r²SCAN+rVV10 with HSE06 band edges run on Ba₂SnO₄ (001) on top of PbS (100) finished: valence band offset (Ba₂SnO₄ relative to PbS) = -2.57 eV